- alpha-alumina in No. 167, defect pair of a lanthanum-on-aluminum substitution and a zinc-on-aluminum substitution (La_Al–Zn_Al), charge 0, spin 1/2, about C1 symmetry, nucleus: Al with 6 O at 1.85 to 1.98 Å, 1.85 Å from the atom with the most spin: DD-PBE0 on HSE06 geometries (remark: the sign means little, as η is near 1) aluminum-27 nuclear quadrupole coupling eQV_zz/h 2.47 MHz